First-principles data

S2 Se2 Ti1 V1 [P3m1, no. 156] was studied in optB88-vdW, where its net magnetic moment μ equals 0.14 μ_B/atom.

Within PBEsol, CaCu5-type lanthanum pentanickel [P6/mmm, no. 191] ((0001) in-plane biaxial strain of -0.8%) is found to have a net magnetic moment μ of 0.23 μ_B/atom.

LaNiO3 [R-3c] was studied in PBE+U, where its net magnetic moment μ equals 0.20 μ_B/atom.

Within PW91, barium iron niobate [P4/mmm, no. 123] is found to have a net magnetic moment μ of 0.42 μ_B/atom.

Within LDA, Co3 S1 Se2 [P4/nmm, no. 129] is found to have a net magnetic moment μ of 0.00 μ_B/atom.

SrFePt [Imma] was studied in PBE, where its net magnetic moment μ equals 0.87 μ_B/atom.

Within PBEsol, Ag1 Co1 Cu6 [P4/mmm, no. 123] ((001) in-plane biaxial strain of -3%) is found to have a net magnetic moment μ of 0.15 μ_B/atom.

Within LDA, tetragonal dimanganese antimonide (remark: not the ground state) is found to have a net magnetic moment μ of 2.15 μ_B/atom. Measurements on it find a saturation moment per atom of 0.624 μB (Cu2Sb (C38) type, extrapolated to 0 K, magnetization).

Cr1 O2 Pt1 [R-3m, no. 166] (with the lattice vectors of PtCoO<sub>2</sub>) was studied in PBEsol, where its net magnetic moment μ equals 0.73 μ_B/atom.

Within WC, Cr1 Hf1 N3 V1 [I4mm, no. 107] (remark: doubtful) is found to have a net magnetic moment μ of 0.20 μ_B/atom.

Within AM05, MnCoC2O6 [R-3] (-2.25% biaxial strain in the (0001) plane) is found to have a net magnetic moment μ of 0.20 μ_B/atom.

An atomically thin sheet of As1 Mn2 P1 S6 was studied in r2SCAN, where its net magnetic moment μ equals 0.80 μ_B/atom.

Co3 Ru1 [R-3m, no. 166] ((0001) in-plane biaxial strain of -1%) was studied in PBEsol, where its net magnetic moment μ equals 1.01 μ_B/atom.

Within LAK, FeCoNi2 [F-43m] is found to have a net magnetic moment μ of 1.56 μ_B/atom.

Cr2 N5 Nb3 [C2/m, no. 12] ((100) in-plane biaxial strain of +3.6%) was studied in r2SCAN, where its net magnetic moment μ equals 0.55 μ_B/atom.

C1 Cr1 Hf1 [P3m1, no. 156] was studied in PBEsol, where its net magnetic moment μ equals 0.21 μ_B/atom.

Within HSE06, CuMnO2 [C2/m] (+1.8% shear strain between [001] and [010]) (remark: not the ground state) is found to have a net magnetic moment μ of 1.00 μ_B/atom.

Cu1 Mn1 O1 S1 [Pm, no. 6] was studied in PBEsol, where its net magnetic moment μ equals 0.00 μ_B/atom.

Within r2SCAN, MnGeO3 [R3c] (at 10 GPa) (remark: not the ground state) is found to have a net magnetic moment μ of 1.00 μ_B/atom.

ordered Mn<sub>3</sub>Si<sub>0.5</sub>Sn<sub>0.5</sub>C [P4/mmm, no. 123] ((001) in-plane biaxial strain of +1.2%) was studied in PBEsol, where its net magnetic moment μ equals 0.57 μ_B/atom.

Within r2SCAN, K2 O10 V5 [P1, no. 1] is found to have a net magnetic moment μ of 0.06 μ_B/atom.

Hg1 Mn4 Pb1 [P-6m2, no. 187] ((10-10) in-plane biaxial strain of -2.4%) was studied in WC, where its net magnetic moment μ equals 0.07 μ_B/atom.

Ba2CrSO6 [I4/mmm] was studied in PBE+U, where its net magnetic moment μ equals 0.40 μ_B/atom.

Li3 Ni3 O8 Te1 [R-3m, no. 166] was studied in PBE+U, where its net magnetic moment μ equals 0.33 μ_B/atom.